HSE06 gives hexagonal NbPtCu (space group P-6m2) a formation energy from the elements of -0.44 eV per atom.
r²SCAN gives tetragonal AgTi4 (space group I4/mmm) ([100], [001] shear strain component = +1.5%) an electronic density of states near the Fermi level (within about 0.2 eV) of 1.214 states/eV per atom, an E(ε) − E(0) of 0.813 meV atom⁻¹ and a shearing stress (τ) of 1.041 GPa.
r²SCAN predicts that orthorhombic Sn2Ge3Si3 (space group Amm2) has a formation energy from the elements of 0.10 eV per atom.
HSE06 gives tetragonal HfThCl8 (space group I-4m2) a computed band gap Eg of 4.64 eV.
PBEsol predicts that triclinic Ba3As2P4N8O6 (space group P-1) (-1.2% axial strain in the [001] direction) (remark: without LO-TO splitting) has a maximum zone-center phonon frequency (no LO-TO splitting) of 1151 1/cm.
SevenNet-l3i5 (machine-learned potential) gives trigonal Al3N2Sb (space group P3m1) (remark: doubtful: it relaxed to a cell whose proportions differ from the given one's by over 8%; without LO-TO splitting) a maximum zone-center phonon frequency (no LO-TO splitting) of 782 1/cm.
r2SCAN+SOC predicts that La2PdSi3 (space group Pmm2) has an electronic density of states near the Fermi level (within about 0.2 eV) of 0.375 states/eV per atom.
r2SCAN+D3(BJ) gives 1T-vanadium ditelluride ([1-100], [11-20] shear strain component = +6.75%) a total magnetic moment per atom of 0.43 μ_B/atom.
r²SCAN predicts that MgCdZn2S4 (space group P-42m) (+2% biaxial strain in the (001) plane, other dimensions held) has a min. optical phonon freq. at Γ (imag. as negative) of 73.76 1/cm.
WC gives K4H3F (space group I4/mmm) a computed band gap Eg of 3.58 eV.
PET-MAD-S 1.6+D3(BJ) (machine-learned potential) predicts that InGa2P3 (space group P3m1) (+0.8% biaxial strain in the (0001) plane) has a volume per atom of 22.0 Å^3/atom.
optB88-vdW predicts that tetragonal KMnTe2 (space group I-4m2) has a volume per atom of 32.5 Å^3/atom.
PBEsol predicts that orthorhombic LaAlS2 (space group Pmn21) has a volume per atom of 20.7 Å^3/atom.
PET-OMAD-S (machine-learned potential) gives orthorhombic GaAl5P3Bi3 (space group Pmm2) (remark: without LO-TO splitting) a maximum zone-center phonon frequency (no LO-TO splitting) of 408 1/cm.
r²SCAN predicts that cubic CuPdAs (space group F-43m) has a min. optical phonon freq. at Γ (imag. as negative) of 125.5 1/cm.
rev-vdW-DF2 predicts that hexagonal InCu (space group P63/mmc) has a computed band gap Eg of 0.00 eV.